Calculated properties

| crystal | theory | average LO phonon energy [meV] | total (electronic + ionic) dielectric constant used for polaron modeling |
|---|---|---|---|
| defect chalcopyrite HgAl₂Se₄ | r2SCAN+rVV10 | 22 | 10.7 |